Computed values

Task: estimate the r2SCAN meta-GGA result for the (110) facet of HgCu2SiTeS3 (#8) (outermost layer half a plane of Hg, subsurface Te and, on the other side, outermost layer half a plane of Hg, subsurface S).
Answer: mean surface excess energy per unit area 0.32 J m-2 and mean direction-averaged surface stress (tensile positive) 0.5 N/m

Task: estimate the r2SCAN meta-GGA result for the (011) facet of Hf3B4 (#71) (outermost layer Hf, subsurface Hf and B and, on the other side, outermost layer Hf, subsurface B).
Answer: mean surface excess energy per unit area 3.55 J m-2 and mean direction-averaged surface stress (tensile positive) 2.7 N/m

Task: estimate the r2SCAN+rVV10 result for the (01-12) facet of InScSe2 (#160) (outermost layer Se, subsurface Sc, Se and In and, on the other side, outermost layer In, subsurface Se).
Answer: mean surface excess energy per unit area 0.59 J m-2 and mean direction-averaged surface stress (tensile positive) 0.1 N/m

Task: estimate the r2SCAN meta-GGA result for the (100) facet of double perovskite TaInBa2O6 (outermost layer O, subsurface 2 Ba and, on the other side, outermost layer InTaO4, subsurface O).
Answer: mean surface excess energy per unit area 1.20 J m-2, E − E_VBM of occupied surface states 0.63 eV and mean direction-averaged surface stress (tensile positive) 2.2 N/m